Computed values

[r2SCAN+rVV10] InSb₃Te₆ (space group P2₁/m, #11): bulk modulus = 25 GPa
[r²SCAN] Cd₂Ge₂AsP₃ (space group C2, #5): density = 4.83 g/cm³, energy above competing phases = 3 meV/atom, cohesive energy = 3.03 eV/atom
[r²SCAN] YBiO3 (space group R3c): shear modulus = 27 GPa, Young's modulus = 68 GPa
[r2SCAN+U] Cu₂FeRhO₄ (space group P2/m, #10): shear modulus = 47 GPa, Young's modulus = 129 GPa
[r²SCAN] NiCrO₂ (space group C2/m, #12): bulk modulus = 171 GPa
[r2SCAN+U] Mg2CrTi2O8 (space group P21/c) (remark: the magnetic order is undecided): largest atomic moment = 1.92 μB, magnetisation = 0.18 T, lead of parallel spins over the best other order = 0.0 meV per magnetic atom
[r²SCAN] Sc₃B₃N (space group P3̄m1, #164), spin-orbit: if heavy: resistivity at 300 K of a square wire 8 nm wide in r2SCAN, with any correction for spin-orbit coupling = 33.4 μΩ cm
[the Boltzmann equation for a metal (on r2SCAN's electron-phonon coupling, with PBEsol's spin-orbit correction)] Zr₄Mo₃Re₃Tc₂ (space group P6̄m2, #187), spin-orbit: if heavy: phonon-limited resistivity at 300 K = 107.07 μΩ cm, phonon-limited resistivity at 300 K along the best direction in r2SCAN, with any correction for spin-orbit coupling = 99.89 μΩ cm, ratio of the highest to the lowest resistivity by direction in r2SCAN, with any correction for spin-orbit coupling = 1.11, mean free path of electrons at 300 K = 1.7 nm, Drude lifetime of the electrons at 300 K in r2SCAN, with any correction for spin-orbit coupling = 5.1 fs, resistivity at 300 K of a square wire 8 nm wide in r2SCAN, with any correction for spin-orbit coupling = 115.4 μΩ cm
[Meep, on r2SCAN+rVV10 with the gap of HSE06] IrTe₃ (space group Pnnm, #58): wire-grid extinction ratio at 365 nm = 42.8 dB, wire-grid transmittance at 365 nm = 62 %
[HSE06] TlLaS2 (space group R-3m): theoretical least direct gap = 3.20 eV, theoretical band gap with spin-orbit coupling = 2.58 eV
[Boltzmann equation in PET-MAD, on a structure that the potential relaxed and DFT didn't] ZnGaON (space group P3m1, #156), temperature: 300, grain: 20: mean lattice thermal conductivity in grains of 20 nm at 300 K by the Boltzmann equation in a learned potential = 11.08 W/(m K)
[r2SCAN+rVV10] PdAsSe (space group Pbcn): formation energy = -0.3 eV per atom
[r2SCAN+rVV10] BeSiB₂S₆ (space group C2, #5): density = 2.64 g/cm³, energy above competing phases = 83 meV/atom, cohesive energy = 4.61 eV/atom
[the Bethe-Salpeter equation (on r2SCAN's bands)] Tl₂PbCr₂O₈ (space group R3̄m, #166): binding energy of the lowest singlet exciton by the Bethe-Salpeter equation = 0.870 eV, height of the lowest singlet exciton above the lowest triplet = 365.9 meV, best-polarised oscillator strength of the first bright exciton = 0.9 per nm³, total oscillator strength of the first bright exciton = 0.58 per nm³, separation of the lowest singlet from the first that isn't dark = 63 meV, height of the first bright exciton above the lowest singlet = 63 meV
[r²SCAN] scandium molybdate (space group R3̄c, #167): theoretical least direct gap = 4.10 eV
[r2SCAN+rVV10] K₄Sr₂₈Pb₁₁Bi₂₈ (space group P23, #195): density = 6.41 g/cm³, energy above competing phases = 131 meV/atom, cohesive energy = 3.03 eV/atom
[r²SCAN] FeBe₂Si₃ (110) (space group I4cm, #108), spin-paired calculation: surface energy = 1.6 J/m²
[r²SCAN] HfTi3NbN5 (space group Cm): density = 7.87 g/cm³, cohesive energy = 6.85 eV/atom, states at Fermi level = 0.303 per eV per atom
[HSE06] BiZnO3 (space group R3): theoretical band gap = 1.5 eV
[rev-vdW-DF2] 1T-silicon ditelluride (space group P3̄m1, #164): volume = 28 Å³ per atom
[HSE06] CsRbSn₂O₃ (space group R3̄m, #166): theoretical least direct gap = 1.69 eV
[r²SCAN] ZnAl2TiN4 (space group Pc): electronic permittivity = 5.59, lowest optical vibration at Γ = 146 cm⁻¹, highest vibration at Γ, with the longitudinal shift = 859 cm⁻¹, mean frequency of the polar vibrations = 478 cm⁻¹
[r2SCAN+rVV10] zirconium dibromide (space group R3̄m, #166): density = 5.58 g/cm³, energy above competing phases = -63 meV/atom, cohesive energy = 4.50 eV/atom; vs measured: ZrBr2 (phase not stated): density 5 g/cm³
[r2SCAN+U] GaVO4 (space group Cmcm): bulk modulus = 112 GPa